Simulation summary

Crystal, Symmetry, Case, Functional, Result
Lu2O3, Cmcm, -2% equibiaxial strain in (010), PET-MAD-S 1.6+D3(BJ) (machine-learned potential), elastic strain energy 9.795 meV/atom; mean in-plane stress σ∥ (positive = tensile) -6.661 GPa
Sc2Ta2BC2, P1, cell parameters taken from Sc2Mo2BC2, PBEsol, density of states within about 0.4 eV of the Fermi energy 0.471 states/eV per atom